First-principles data

lone cobalt adatom on a pseudomorphic Ru monolayer film on Pt(111) by PBEsol (remark: the added element's arrangement is assumed) -> distance to the nearest Ru atom (at the easiest hop's saddle) 2.23 Å, height above the clean surface's outermost atom (at the easiest hop's saddle) 1.52 Å, Bader charge (at the easiest hop's saddle) 0.12 e, magnitude of its Hirshfeld spin moment (at the easiest hop's saddle) 1.71 μB